Calculated properties

gaseous GeMeBr3, name: tribromo(methyl)germane; binary-encounter-Bethe (BEB) theory on Hartree-Fock orbitals with an ωB97M-V threshold (remark: not checked against measurements); total ionisation cross section σ<sub>ion</sub> for 12 eV electrons 0.405 Å²; total ionisation cross section σ<sub>ion</sub> for 15 eV electrons 2.90 Å²; total ionisation cross section σ<sub>ion</sub> for 20 eV electrons 7.28 Å²; total ionisation cross section σ<sub>ion</sub> for 30 eV electrons 12.8 Å²; total ionisation cross section σ<sub>ion</sub> for 50 eV electrons 16.7 Å²; total ionisation cross section σ<sub>ion</sub> for 70 eV electrons 17.1 Å²
monoclinic (P21/c) HfO2 with Ce on 9.38% of the cation sites, stress-free, one quasi-random Hf29Ce3O64 cell; r2SCAN+rVV10; volumetric mass density 9.796 g/cm³; effective polar phonon frequency ω<sub>eff</sub> 333 cm-1
monoclinic HfO2 in P21/c, interstitial Fe, charge +3, spin 3/2, about Ci symmetry, nucleus: Hf with 7 O at 2.03 to 2.23 Å, 3.01 Å from the atom with the most spin, mean of 2 alike; DFT-HSE06 (remark: hardly checked against measurements for such a metal; the isotropic part lacks core polarization); hafnium-177 hyperfine interaction tensor eigenvalue closest to zero 4.02 MHz; hafnium-177 hyperfine interaction tensor eigenvalue with the middle absolute value 4.31 MHz; ¹⁷⁷Hf principal hyperfine coupling constant (largest in magnitude) 5.25 MHz
hydroxylated anatase TiO<sub>2</sub>(001) with 4.7 terminal OH/nm², reaction O-H* + SiCl4 → O-SiCl3* + HCl (first ligand exchange), surface cell area 1.28 nm²; ωB97M-V//r2SCAN+rVV10 (remark: r2SCAN+rVV10 missed its lab check on barriers; a lower path may exist; a more strongly bound state lies off this path; the saddle covers only part of the step); ΔE‡ (from the adsorbed state) 0.68 eV; energetic span δE, max(E<sub>j</sub> − E<sub>i</sub>) with state j after state i, desorption included 0.68 eV
orthorhombic GeAsSe in Pnna, Na interstitial defect (Na<sub>i</sub>), using elemental reference phases for the atomic chemical potentials; r2SCAN+rVV10 with HSE06 band edges (remark: a lower state may be missing; not checked against measurements); formation energy with the Fermi level at midgap -1.23 eV; ground-state defect charge for E<sub>F</sub> − E<sub>V</sub> = E<sub>g</sub>/2 1 e
NMe3 adsorbed on α-quartz SiO2(0001) with 9.7 geminal silanols per nm², molecularly adsorbed at 0.70 per nm²; ωB97M-V//r2SCAN+rVV10 (remark: the same calculation in r2SCAN+rVV10 missed its lab check); E<sub>ad</sub> (negative values indicate attraction to the surface) -0.66 eV
Al at a (11-24)[1-100] STGB in hcp Ru, substitutional solute on the Ru site, 3.1 atoms nm⁻²; r2SCAN + Landauer transport (remark: this method missed its lab check on pure metals' clean boundaries; may not be converged); increase in resistance-area product over the clean boundary 0.192 fΩ m²; areal resistance 0.935 fΩ m²; R̄ 62.2 %; Landauer conductance per unit area 0.6654 ×10¹⁵ S/m²
the reaction Al(CH3)2Cl* + TaF5* → Al(CH3)2ClF* + TaF4* on Al-terminated Al3Ta(110); optB88-vdW//rev-vdW-DF2 (remark: the same calculation in rev-vdW-DF2 missed its lab check; further bonds break past the saddle); activation barrier with respect to the separately adsorbed reactants 0.27 eV
Si(100)-(2×1), with one Cl on each dimer atom, etch step (*Ge)2(*SiCl)SiCl → the surface without it + SiCl2(g) (SiCl2 leaving, with its neighbour's Cl; Ge in place of two of the site's Si neighbours), 1.18 nm² cell; HSE06-D3(BJ)//r2SCAN+rVV10 (remark: r2SCAN+rVV10 missed its lab check on desorption; for the first to leave a perfect terrace); E<sub>rxn</sub> to the isolated products 5.46 eV; desorption energy (E<sub>des</sub>) of the gas-phase product 0.77 eV
AlH<sub>3</sub>(N(CH<sub>3</sub>)<sub>3</sub>) on the (110) surface of molybdenum; r2SCAN+rVV10//rev-vdW-DF2 (remark: the same calculation in rev-vdW-DF2 missed its lab check on binding energies; some starts fell apart, so it may be short-lived); harmonic-oscillator adsorption free energy at 10 Pa, 200 °C -2.62 eV; harmonic-oscillator adsorption free energy at 10 Pa, 300 °C -2.35 eV; harmonic-oscillator adsorption free energy at 10 Pa, 400 °C -2.09 eV
amorphous InGaZnO<sub>4</sub> quenched at 270 K/ps, Ga atom (bonded to 4 O; 3.94 Å from the defect) at interstitial H (charge -1; as H on metal; nearest metals In at 1.8 Å, Zn at 2.0 Å, Zn at 2.5 Å, Ga at 3.2 Å and Zn at 3.2 Å); HSE06 on r2SCAN geometries (remark: such values missed their lab check; a learned potential made the glass; usually not the lowest form at this charge; includes a lasting rearrangement of the glass); C_Q(⁷¹Ga) 19.2 MHz
gas-phase ion-pair formation e⁻ + AlMeI2 → AlI2⁻ + CH3⁺ + e⁻; PBE0-D3(BJ)//ωB97X-D3(BJ) (remark: not checked against measurements); 0 K thermochemical threshold energy 10.72 eV
monoclinic ordered Hf<sub>0.5</sub>Zr<sub>0.5</sub>O<sub>2</sub> in Pc, vacancy-Al pair (Va<sub>O</sub>–Al<sub>Hf</sub>), polar orthorhombic phase, Hf and Zr in alternate (001) planes, charge 0, spin 1/2, on the O site with 2 Hf and 2 Zr at a mean 2.19 Å, about C1 symmetry, nucleus: Al with 6 O at 1.90 to 2.14 Å, part of the defect, 3.79 Å from the atom with the most spin; DD-PBE0 on HSE06 geometries; quadrupole coupling constant C<sub>Q</sub>(²⁷Al) -4.28 MHz; spin density integrated over the atom's Voronoi cell 0.002 electrons
the reaction CHC(C)NCHC* → CCHNCC* + CH* on Ni(111); harmonic transition-state theory on RPBE//rev-vdW-DF2; base-10 logarithm of the forward reaction rate constant in s⁻¹ at 200 °C 6.3; base-10 logarithm of the forward reaction rate constant in s⁻¹ at 300 °C 7.5; base-10 logarithm of the forward reaction rate constant in s⁻¹ at 400 °C 8.4; log10 of the backward rate constant in site⁻¹ s⁻¹ at 300 °C and unit coverages 4.1
amorphous multicomponent oxide with In, Ga and Zn cations in a mole ratio of 2:1:2, O atom (bonded to 2 In and 2 Zn at 2.01 to 2.28 Å), quenched structure 1, no defects; HSE06 on r2SCAN geometries (remark: such values missed their lab check; a learned potential made the glass); ¹⁷O quadrupole coupling constant (C_Q) 3.83 MHz
the reaction Ti(CH3CH(CH3)O)4* → Ti(CH3CH(CH3)O)3* + CH3CH(CH3)O* on Si-terminated C54-TiSi2(111) precovered with 17.6 Ti per nm², 1.82 nm² cell; RPBE//rev-vdW-DF2 (remark: only an estimate, as no saddle converged); E<sub>TS</sub> − E(gas-phase reactant) -1.85 eV; transition-state energy relative to that on the clean surface, both referenced to the gas phase -3.43 eV